Calculated properties

PET-OMat-S (machine-learned potential) predicts that the magnesium ruthenium cobalt silicide MgRuCoSi [#216] (remark: without LO-TO splitting) has a highest optical phonon frequency at Γ of 369 1/cm.